Computed values

Crystal & Functional & Hirshfeld charge on Os in the product [e] & Hirshfeld charge on Si in the product [e] \\
\hline
gas-phase reaction between OsO$_{4}$ and SiH$_{2}$Cl$_{2}$ yielding the addition product OsO$_{3}$(SiH$_{2}$ClO)Cl & ωB97X-D3(BJ) & 0.92 & 0.37 \\